With r2SCAN, we obtain for a Zn atom (neighbours O at 1.90, 1.97 and 2.03 Å; H at 1.78 Å; nearest metal Zn at 3.01 Å; 1.78 Å from the defect) at an O vacancy holding two H (charge +2; as one H on metal and a hydroxyl; the missing O was bonded to 3 In and 1 Zn; nearest metals In at 1.8 Å, Zn at 2.0 Å, In at 2.4 Å, In at 2.6 Å and Ga at 3.5 Å) in InGaZnO4 in the amorphous phase (remark: such values missed their lab check; a learned potential made the glass; includes a lasting rearrangement of the glass) a ⁶⁷Zn NQCC (C_Q) of -26.0 MHz and an asymmetry η_Q of the quadrupole coupling tensor of 0.64.